Simulation summary

At the r2SCAN meta-GGA level, ordered Sc0.8Al0.2N (space group R-3m, No. 166) shows a me* of 0.29 m₀.
According to DFT-LDA, InGa5P3As3 (space group Cm) (-0.75% biaxial strain in the (001) plane) has a me* of 0.08 m₀.
According to DFT (PBE), Na2HCl (space group R-3m, No. 166) has a me* of 0.53 m₀.
At the r2SCAN meta-GGA level, ordered GaP0.75As0.25 (space group Amm2, No. 38) (6 GPa) shows a me* of 0.34 m₀.
At the r2SCAN+rVV10 level, ordered Ca0.5Sr0.5SnO3 (space group I-42m, No. 121) shows a me* of 0.32 m₀.
At the DFT (PBEsol) level, GeSi2N4 (space group Cc, No. 9) (uniaxial [001] strain of -1%) shows a me* of 0.51 m₀.
According to r2SCAN+rVV10, paraelectric SbSI (uniaxial [010] strain of +2.4%) has a me* of 0.36 m₀.
At the DFT (PBEsol) level, Cs3BiSbBr9 (space group P3m1) (+2.25% shear strain between [11-20] and [1-100]) shows a me* of 0.36 m₀.